{"compound": "Y4RuCu2Zn", "space_group": "R-3m", "system": "(11-20) slab, slab thickness = 9.7 Å", "method": "DFT-PBEsol", "density of states within about 0.2 eV of the Fermi level [states/eV per atom]": 0.794}
{"compound": "Cu2SiTe3", "space_group": "Cc", "system": "(010) slab, slab thickness = 6.2 Å", "method": "mBEEF", "work function [eV]": 5.4}